Calculated properties

cesium dichloroiodate(11-20) surface [R-3m], 6.0 Å thick
functional: GGA-PBEsol
ionization potential: 5.99 eV

3R-MoSe2 [R3m], sheet, 4 layers
functional: DFT-LDA
remark: doubtful
EA: 4.12 eV

Ba2ZrSnO6 (barium zirconium tin oxide) [P4/mmm], neutral interstitial Zr, 30-atom supercell, elemental reference states
functional: SevenNet-0 (machine-learned potential)
remark: doubtful
E_form: 3.55 eV

Mn2Na6C2AsPO14 [Pm]
functional: GGA-PBEsol
mean atomic volume: 12.3 Å^3/atom